DFT results

## Li7Cd5GaGe3O16 in No. 1
r2SCAN results
density: 4.97 g/cm³
energy above competing phases: 25 meV/atom
cohesive energy: 4.25 eV/atom

## Ca4Ni3Cr(P2O7)4 in No. 1
r2SCAN+U results
volume: 11.4 Å³ per atom